Simulation summary

We ran rVV10 on a sheet of Ta2Te3 (C2/m) (1 layer) and found that its work function φ is 4.74 eV.

When BaRuIrGe₂ (100) (I4̄m2) (thickness t = 17.1 Å) is calculated with HSE06, the work function φ is 3.73 eV.

When SrRuGa (101) (P4/nmm) (thickness t = 7.5 Å) is calculated with HSEsol, the work function φ is 3.64 eV.

When Ti₃W₄ (0001) (R3̄m) (thickness t = 6.3 Å) is calculated with HSE12s, the work function φ is 4.38 eV.